Simulation summary

At the r2SCAN level, Hf3Zr3GaBi2 [P-62m] shows a theoretical band gap of 0.00 eV.
At the PBEsol level, a (11-20)-oriented MnFeNi2 surface [No. 160] (3.7 Å slab) shows a density of states within about 0.2 eV of the Fermi level of 1.241 states/eV per atom, a spin polarisation near the Fermi level of -35.37 % and a largest spin moment on one atom of 3.747 μB.
At the PET-OMat-S (machine-learned potential) level, CrRu2 [P63/mmc] shows a volume of 13.2 Å³/atom.
At the HSE06 level, a (11-20) slab of MgSn2As2 (thickness: approx. 8 Å, indexing: ordered cell, substitution: Ge for outermost Sn) shows a theoretical smallest direct gap of 0.353 eV.
At the SCAN level, As on the Te site in MgTe [No. 44] ((110)-oriented, in-plane biaxial strain of +0.5%, 1 of 16 sites doped) (remark: doubtful) shows a net spin moment of the cell of 1 μB.
At the HSE03 level, In on the Al site (3-fold site) in Ba3Al5 [No. 194] (sublattice concentration 1/20) shows a density of states within about 0.4 eV of the Fermi level of 0.394 states/eV per atom.
According to r2SCAN, a neutral Pd-on-Cu antisite (site 1 of 2) in Pd3Cu3Sn2 [No. 25] (periodic cell with 32 atoms) has a mean outward shift of the defect site's first shell of neighbours of 0.033 Å and a largest shift of a host atom of 0.091 Å.
At the PET-OMat-S (machine-learned potential) level, SnGe7Se8 [No. 8] (remark: doubtful: it includes the strain energy of another functional's geometry) shows an energy of formation of -0.24 eV/atom.